Simulation summary

4H-SiC, aluminum replacing silicon next to a carbon monovacancy (Al$_\text{Si}$–V$_\text{C}$), 4H polytype, charge -2, spin 1/2, on the hexagonal site of Si and the quasi-cubic site of C, about Cs symmetry, nucleus: Al with 3 C at 2.05 to 2.11 Å and 1 Si at 2.64 Å, part of the defect, 2.74 Å from the atom with the most spin
functional: DD-PBE0 on HSE06 geometries
²⁷Al quadrupolar coupling constant: 8.66 MHz
Voronoi atomic spin population ρ: 0.096 electrons

the gas-phase reaction AlH2(hfac) → Al(hfac) + H2, hfac: hexafluoroacetylacetonate
functional: transition-state theory on ωB97M-V with Lindemann falloff
remark: this method missed its lab check on main-group rates; the program warned about an electronic state
log₁₀ of the unimolecular rate constant k$_{uni}$ (s⁻¹) at 300 °C in 100 Pa of N$_{2}$: -16.2